- bare Mo(110) surface, reaction MoO2Br2 → MoO2Br* + Br* at a full inhibitor layer of bis(dimethylamino)dimethylsilane (bound by SiMe2(NMe2)2 → SiC6H17N2* + ½ H2; 2.0 per nm²), 1.54 nm² cell: optB88-vdW//r2SCAN+rVV10 (remark: not checked against measurements; the inhibitors move aside, over an unknown barrier) ΔEr for forming the adsorbed products from the non-interacting reactants -4.43 eV
- H_i defect in amorphous In-Zn oxide, cation ratio In:Zn = 1:5, 150-atom sample no. 4, Fermi level at the conduction band minimum, against ½H2: HSE06 hybrid DFT (remark: a learned potential made the glass; not checked against measurements; includes a lasting rearrangement of the glass) energy of formation at the most favourable site as a hydroxyl group with two neighbouring trapped electrons (charge -1) 0.44 eV
- amorphous SiO2 with 4.1 OH per 100 Å² of surface, reaction O-[C5H15N2Si]* + HfCl4 → O-HfCl3* + [C5H15N2Si]Cl at a full inhibitor layer of tris(dimethylamino)(methyl)silane (bound by SiMe(NMe2)3 + H* → SiC5H15N2* + C2H7N; 1.4 per nm²), 1.45 nm² cell: r2SCAN+rVV10 (remark: an unconfirmed saddle; one patch of a glass that a learned potential made; other bonds change too; the slab has a lower form) qB(reacting O, TS) from Bader charge analysis -1.62 e, qB(reacting Si, TS) from Bader charge analysis 3.08 e, qB(reacting Hf, TS) from Bader charge analysis 2.55 e, qB(reacting Cl, TS) from Bader charge analysis -0.72 e
- amorphous InGaZnO4 of low density (5.53 g/cm³), Zn atom (neighbours O at 2.04, 2.12, 2.24 and 2.25 Å; H at 1.64 Å; nearest metal Ga at 2.92 Å; 1.64 Å from the defect) at interstitial H (charge -1; as H on metal; nearest metals Zn at 1.6 Å, Ga at 2.0 Å, Zn at 3.0 Å, Zn at 3.1 Å and In at 3.2 Å): HSE06 on r2SCAN geometries (remark: such values missed their lab check; a learned potential made the glass; usually not the lowest form at this charge) nuclear quadrupole coupling constant C_Q of ⁶⁷Zn -23.8 MHz, EFG asymmetry parameter η 0.30
- amorphous HfO2 with 6.7 OH per 100 Å² of surface, 1,2-ethanedithiol adsorbed, 1.19 nm² cell: transition-state theory on rev-vdW-DF2//r2SCAN+rVV10 (remark: not checked against measurements; one patch of a glass that a learned potential made) activation energy for molecular desorption from the Arrhenius equation at 250 °C 0.96 eV, log10 of the rate coefficient for molecular desorption in s⁻¹ at 150 °C 5.8, log10 of the rate coefficient for molecular desorption in s⁻¹ at 250 °C 8.0, log10 of the rate coefficient for molecular desorption in s⁻¹ at 350 °C 9.5, log10 of the rate coefficient for molecular desorption in s⁻¹ at 450 °C 10.5
- RuCpEt(CO)2 adsorbed on Si(100)-(2×1), with one H on each dimer atom, coverage 0.85 per nm², intact: r2SCAN+rVV10 Bader charge on the adsorbate (net, positive for electron loss) -0.02 e, adsorption-induced vacuum level shift -0.29 eV
- BaAl2Ge2 [I4/mmm], r2SCAN structure: r2SCAN meta-GGA Sharvin conductance per unit area through the (001) plane 0.123 ×10¹⁵ S/m², Sharvin conductance per unit area through the (100) plane 0.142 ×10¹⁵ S/m², Sharvin conductance per unit area through the (110) plane 0.139 ×10¹⁵ S/m², Sharvin conductance per unit area through the (101) plane 0.142 ×10¹⁵ S/m², Sharvin conductance per unit area through the (111) plane 0.140 ×10¹⁵ S/m²
- Sr-substituted wurtzite ZnO (25% cation-site substitution), stress-free, one quasi-random Zn36Sr12O48 cell, single domain: DFT (PBEsol) (remark: the same calculation in r2SCAN+rVV10 missed its lab check; uncertain, as one strain is very soft) piezoelectric modulus d33 25.5 pm/V, piezoelectric modulus d31 -12.7 pm/V, piezoelectric modulus d15 -20.8 pm/V
- vacancy-compensated Pr-doped HfO2 (monoclinic, P21/c) with 12.5% Pr on cation sites and 3.12% vacancies on O sites, stress-free, one quasi-random Hf28Pr4O62 cell: r2SCAN meta-GGA mean strain-clamped static permittivity, electronic plus ionic 18.4, smallest principal value of εr^S (static) 15.8, intermediate principal component of the static permittivity tensor (clamped) 18.9, maximum principal value of the clamped static dielectric tensor (constant strain) 20.5
- gas-phase reaction Hf(CH3)2Cp2 + cyclo[OSiH2OSiH2OSiH2] → Hf(OSiH2OSiH2OSiH2CH3)(CH3)Cp2, second reactant: a molecular model of a siloxane ring of three Si; surface modeled: silica: ωB97X-D3(BJ) separation in the product of the hafnium and carbon atoms whose bond was cleaved 4.88 Å, product Mayer bond order for the broken hafnium–carbon bond 0.00, distance between the newly bonded Hf and O atoms in the product 1.99 Å, Mayer bond order between the newly bonded Hf and O atoms in the product 0.86, distance between the newly bonded Si and C atoms in the product 1.86 Å, Mayer bond order between the newly bonded Si and C atoms in the product 1.12
- the aqueous cleavage of the Si-O bond of Si(OH)3-OGe(OH)3 (a cluster model of SiGe's oxide) by HF2⁻, 3 further explicit waters, etchant at 1 mol/L, associative path: ωB97M-V/SMD//B3LYP-D4 (remark: this method missed its lab check) Gibbs energy of activation at 25 °C taken as the largest increase from the reactants or any preceding minimum 42.6 kJ mol⁻¹, common logarithm of the transition-state theory (TST) rate per bond per second in 1 molar etchant at 25 °C 5.3, common logarithm of the per-bond second-order rate constant k2 in L mol⁻¹ s⁻¹ (Eyring theory, 25 °C, infinite dilution) 5.3
- Ni2Si (102) surface [Pnma], outer planes as cut: Si/Si/Si/Si at depths of 0.0/0.1/0.2/0.3 Å, axes: 5.0 × 3.7 × 7.0 Å: RPBE//rev-vdW-DF2 (remark: not checked against measurements) vacuum work function 4.6 eV; vs lab value: Ni2Si (Pnma): work function = 4.9 eV